First-principles data

Compound; Space group; Case; Theory; Remark; Result
BiSbSeTe2; -; sheet; DFT (PBE); doubtful; conduction band minimum below the vacuum level 4.55 eV
CuAu-I-type AsGa2Sb; -; (110) biaxial strain, ε = +1.6%; DFT (PBE); -; "unit cell dimension a 4.244 Å; c-axis lattice parameter 6.087 Å; crystal density 5.095 g/cm³; nearest-neighbor distance averaged over all atoms 2.584 Å; d_min(Sb–first shell) 2.669 Å; largest Sb–ligand distance in the first coordination shell 2.669 Å"
AlGa2P3; I-4m2; -; DFT (PBEsol); -; "crystal density 3.551 g/cm³; nearest-neighbor distance averaged over all atoms 2.358 Å; unit cell dimension a 3.853 Å; c-axis lattice parameter 16.34 Å; mean Al-site bond distance (CN = 4) 2.362 Å"
Fe6NiPd; P4/mmm; (001) biaxial strain, ε = -1.5%; PET-OMat-S (machine-learned potential); -; volume per atom 12.2 A^3/atom
NbSSe; P-3m1; -; r2SCAN+D3(BJ); -; density of states within about 0.4 eV of the Fermi energy 0.692 states/eV per atom
Ge5Si7; P3m1; -; DFT (PBE); -; volume per atom 21.7 A^3/atom
InN2Sc; P4/mmm; at the lattice parameters of YScN2; rev-vdW-DF2; -; theoretical E_gap 0.00 eV
rutile O2Ru; -; (001) biaxial strain, ε = +1%; DFT (PBEsol); -; strain component in the direction normal to (001) -0.752 %
Zr2TaMoC4; C2/m; -3% biaxial strain in the (100) plane; RPBE; -; density of states within about 0.2 eV of the Fermi energy 0.303 states/eV per atom
D023 Al3Hf; I4/mmm; -; DFT (PBE); -; density of states within about 0.2 eV of the Fermi energy 0.288 states/eV per atom
Al5InN6; P4/mmm; -; GW (G0W0 from PBEsol); -; theoretical E_gap 3.50 eV
Co3Pd; Imm2; -; MEAM (force field); -; volume per atom 12.4 A^3/atom
CuPt-ordered GaInSb2; R3m; -; SevenNet-l3i5 (machine-learned potential); -; "polycrystalline transverse sound velocity 1.650 km/s; Debye temperature (elastic) 170.6 K"
AuCuSn2; P-6m2; -; DFT (PBEsol); -; formation enthalpy -0.15 eV/atom
GeSi2C3; P3m1; -; HSE06@PBE; -; theoretical minimum vertical band gap 4.123 eV
AlGa3P4; P3m1; -2% [0001] uniaxial strain; WC; -; effective mass of electrons 0.17 m₀